compound; system; method; remark; NQCC C_Q for ¹⁷O [MHz]
a-InGaZnO₄ model prepared by cooling at 270 K/ps; "O atom (bonded to 1 In, 1 Ga and 1 Zn; to 1 In, 1 Ga and 2 Zn without the defect; 2.65 Å from the defect) at interstitial H (charge -1; as H on metal; nearest metals Zn at 1.6 Å, Ga at 2.4 Å, Ga at 2.6 Å, Zn at 3.3 Å and Zn at 3.4 Å)"; LAK on r2SCAN geometries; "such values missed their lab check; a learned potential made the glass; usually not the lowest form at this charge; includes a lasting rearrangement of the glass"; 4.82